Simulation summary

Sr2TiO4 in the Ruddlesden-Popper structure with 2 substitutional Hf on the Ti sublattice per 4-formula-unit cell, lowest arrangement found, stress-free, space group P21/c, the ideal Ruddlesden-Popper cell's axes a ≤ b / LDA (remark: the same calculation in PBEsol on the r2SCAN+rVV10 structure missed its lab check) / aa component of the electronic dielectric tensor: 4.56 / optical dielectric constant along the b axis: 4.56 / ε_∞ along c: 4.49